First-principles data

| Formula | Theory | Remark | log10 k_f(200 °C) in s⁻¹ | log10 k_f(300 °C) in s⁻¹ | log10 k_f(400 °C) in s⁻¹ | log10 of the site-normalized backward rate constant in s⁻¹ at unit coverages, 300 °C |
|---|---|---|---|---|---|---|
| the reaction Mo(NH2)(Cp)* → Mo(Cp)* + NH2* on Mo/N-terminated β-Mo2N(001) | harmonic transition-state theory on optB88-vdW//rev-vdW-DF2 | the same calculation in rev-vdW-DF2 missed its lab check on barriers | 3.0 | 4.8 | 6.0 | 7.7 |